{"compound": "Fe2 O12 Pb3 Te2", "space_group": "Cc", "method": "r²SCAN+U", "formation energy from the elements [eV per atom]": -1.44}
{"compound": "Ti3Cd3O", "space_group": "Fd-3m", "method": "r²SCAN+rVV10", "mass density [g cm⁻³]": 7.38, "formation energy with respect to competing phases [meV per atom]": 177, "cohesive energy [eV per atom]": 3.80, "DOS at EF [per eV per atom]": 0.72}
{"compound": "Cd4 Cu8 Ru1 Se8 Sn3 Te8", "space_group": "Imm2", "method": "r²SCAN+rVV10", "shear modulus of elasticity [GPa]": 21, "Young's modulus [GPa]": 56}
{"compound": "In2 Se6 Ta3", "space_group": "P-6m2", "method": "r²SCAN+rVV10", "average volume per atom [Å^3/atom]": 22.5}
{"compound": "N4 Zn1 Zr6", "space_group": "Cmcm", "method": "r2SCAN", "formation energy from the elements [eV per atom]": -1.51}
{"compound": "Ag2 Bi2 La1", "space_group": "P4/nmm", "method": "r2SCAN", "formation energy from the elements [eV per atom]": -0.33}
{"compound": "TiCrAs2", "space_group": "P-3m1", "system": "(10-10) surface", "method": "r2SCAN", "surface energy per unit area [J/m²]": 1.19}
{"compound": "K2 Te3 Zr1", "space_group": "P21/c", "method": "r²SCAN+rVV10", "bulk modulus B0 [GPa]": 18}